## AlBP$_2$ (space group R3m, rhombohedral)
PBEsol on HSE06 bands + SOC results
in-plane (basal) electron mobility at 300 K: 393.7 cm²/(V s)
mobility of electrons along the normal to the strained plane at T = 300 K: 393.7 cm²/(V s)

## wurtzite ZnS (space group P63mc), at 16 GPa
PBEsol on HSE06 bands + SOC results
remark: doubtful
in-plane (basal) electron mobility at 300 K: 288.1 cm²/(V s)
observed: ZnS (α, wurtzite, P63mc) at ambient pressure: electron mobility = 165 cm²/(V s) (in the basal plane)